Calculated properties

Formula & System & Theory & Remark & Result \\
\hline
free pair of neutral phosphorus and lutetium atoms & lowest electronic state found, relative to the separated-atom limit & scalar-relativistic LDA & not checked against measurements & interaction energy (2 Å apart) -3.147 eV; interaction energy (2.2 Å apart) -4.024 eV \\
an isolated pair of neutral Ne and Pb atoms & lowest electronic state found, relative to the separate atoms & scalar-relativistic CCSD(T) & not checked against measurements & interaction energy (0.35 Å apart) 3439.3 eV; interaction energy (0.4 Å apart) 2417.4 eV; interaction energy (0.45 Å apart) 1741.9 eV; interaction energy (0.5 Å apart) 1275.3 eV; interaction energy (0.6 Å apart) 712.6 eV; interaction energy (0.7 Å apart) 421.3 eV \\
free pair of neutral neon and lutetium atoms & lowest electronic state found, relative to the separated-atom limit & scalar-relativistic CCSD(T) & not checked against measurements & interaction energy (0.25 Å apart) 6802.8 eV; interaction energy (0.3 Å apart) 4393.5 eV; interaction energy (0.35 Å apart) 2910.9 eV; interaction energy (0.4 Å apart) 1997.3 eV; interaction energy (0.45 Å apart) 1417.5 eV; interaction energy (0.5 Å apart) 1030.4 eV \\
free pair of neutral argon and lanthanum atoms & lowest electronic state found, relative to the separated-atom limit & scalar-relativistic r2SCAN & not checked against measurements; r2SCAN's free La atom has a configuration that isn't the lowest in CCSD(T) & interaction energy (1.6 Å apart) 21.00 eV; interaction energy (1.8 Å apart) 10.77 eV; interaction energy (2 Å apart) 5.513 eV; interaction energy (2.2 Å apart) 2.763 eV; interaction energy (2.4 Å apart) 1.297 eV; interaction energy (2.6 Å apart) 0.593 eV \\